Calculated properties

[rev-vdW-DF2] an adlayer of CH3 on Ru(10-11), 0.93 nm² cell: average binding energy per adsorbate at 10.8 per nm², with negative meaning bound = -1.88 eV